formula; case; method; remark; segregation energy from an interstitial site in bulk Al3Sc (negative if bound) (most stable site) [eV]
interstitial F at the Σ3 (112)[1-10] symmetric tilt grain boundary in L12 Al3Sc; area per solute atom of 1.64 nm²; r²SCAN; not checked against measurements; -1.14
interstitial N at the Al3Sc(111)/Ta-terminated WC-type TaN(0001) interface; 1 solute per 0.87 nm², 1:4 surface unit cell match, twist angle 0°, TaN strain -1.6% and -1.6%; RPBE; "not checked against measurements; an idealized interface, with no sites tried inside the TaN"; -0.35